## gaseous GeCl(OCH3)3
ωB97X-D3(BJ) results
electric dipole magnitude: 0.40 D

## gaseous Ni(NH2NH)(EtCp)
ωB97X-D3(BJ) results
electric dipole magnitude: 3.38 D

## gaseous GeCl3NHC(CH3)3
ωB97X-D3(BJ) results
electric dipole magnitude: 3.17 D

## gaseous SnBrCl3
ωB97X-D3(BJ) results
electric dipole magnitude: 0.54 D

## gaseous Mo(CH2CHCHCH2)2
ωB97X-D3(BJ) results
electric dipole magnitude: 1.31 D

## gaseous Sn(OH)4
ωB97X-D3(BJ) results
electric dipole magnitude: 0.02 D

## gaseous Mo(CH2CHCH2)3(CH3)
ωB97X-D3(BJ) results
electric dipole magnitude: 1.16 D

## gaseous RuH2(C2H5)I(PF3)3
ωB97X-D3(BJ) results
remark: a species has a lower, rearranged form
electric dipole magnitude: 2.67 D

## gaseous Mo(C9H14N2)(CO)5 (C9H14N2 has SMILES C=CCN1[C-]=[N+](CC=C)CC1), from the crystal with space group P21/c, Z = 4 per primitive cell, hypothetical packing taken from the W analogue
rev-vdW-DF2 results
magnitude of the molecular dipole: 8.54 D
smallest harmonic vibrational wavenumber ν̃_min: 19 cm-1
mean r(Mo–C): 2.077 Å

## gaseous Ga2(C2H6NO)2(Et)4 (C2H6NO has SMILES NCC[O-]), from the crystal with space group P21/c, 2 formula units per primitive cell, hypothetical packing copied from the Al analogue
rev-vdW-DF2 results
magnitude of the molecular dipole: 0.00 D
smallest harmonic vibrational wavenumber ν̃_min: 32 cm-1
mean r(Ga–O): 2.030 Å
mean r(Ga–C): 1.990 Å
mean r(Ga–N): 2.474 Å

## Os + Hg system (two neutral atoms in free space), lowest-energy state found, μ > 0 for Hg(δ+) polarity
scalar-relativistic r2SCAN results
dipole moment at a separation of 0.45 Å: 0.28 D
dipole moment at a separation of 0.5 Å: -1.43 D
dipole moment at a separation of 0.6 Å: -1.31 D
dipole moment at a separation of 0.7 Å: -3.25 D
dipole moment at a separation of 0.8 Å: -1.39 D
dipole moment at a separation of 0.9 Å: -1.29 D

## gaseous Pt(CH3)CpF2
ωB97X-D3(BJ) results
electric dipole magnitude: 7.52 D

## gaseous W((CH3)3CNH)((CH3)3CN)(N(CH3)2)2(NH2)
ωB97X-D3(BJ) results
electric dipole magnitude: 1.62 D

## gaseous Cr(tBu-dad)2, from the P-1 polymorph, 4 formula units per primitive cell
rev-vdW-DF2 results
magnitude of the molecular dipole: 1.66 D
mean r(Cr–N): 1.911 Å
mean r(Cr–C): 2.346 Å

## gaseous Te(NH2)(NHtBu), name: amido(tert-butylamido)tellurium
ωB97M-V without VV10//ωB97X-D3(BJ) results
permanent dipole moment (PDM): 2.11 D

## gaseous RuH(CH2CHCH2)2(NH2)
ωB97X-D3(BJ) results
electric dipole magnitude: 0.80 D

## gaseous RuH(OSi(NH2)3)(C6H6)
ωB97X-D3(BJ) results
electric dipole magnitude: 2.83 D

## gaseous Nb(N(CH3)2)(CH3)2Cl2
ωB97X-D3(BJ) results
electric dipole magnitude: 3.28 D

## gaseous Cr(CO)4(NCMe), name: (acetonitrile)tetracarbonylchromium
ωB97M-V without VV10//ωB97X-D3(BJ) results
permanent dipole moment (PDM): 9.31 D

## gaseous Ni(CO)2(NCMe), name: (acetonitrile)dicarbonylnickel
ωB97M-V without VV10//ωB97X-D3(BJ) results
permanent dipole moment (PDM): 2.69 D

## gaseous Ta(CH3O)4(HCHO)
ωB97X-D3(BJ) results
electric dipole magnitude: 0.64 D

## gaseous WCl5F
ωB97X-D3(BJ) results
electric dipole magnitude: 0.71 D